SG4 predicts that PdRu6 (space group R-3m, no. 166) has an E_f of 0.12 eV per atom.
rVV10 gives Fe2MnPt (space group Fm-3m, no. 225) an E_f of 0.06 eV per atom.
HSE06 hybrid DFT predicts that CdSiP2 (space group P-4m2, no. 115) (remark: doubtful: it includes the strain energy of another functional's geometry) has an E_f of -0.15 eV per atom. Experiment gives CdSiP2 (I-42d) a formation enthalpy of -108.8 kJ/mol.
r2SCAN meta-GGA predicts that PbZrN2 (space group R-3m, no. 166) has an E_f of -0.75 eV per atom.